{"formula": "diffusion of the pair of substitutional Si and a vacancy on Al sites along the Σ5 (310)[001] symmetric tilt grain boundary in CsCl-type IrAl", "xc": "r2SCAN", "remark": "not checked against measurements", "defect segregation energy with respect to bulk IrAl (negative = bound) [eV]": -0.25}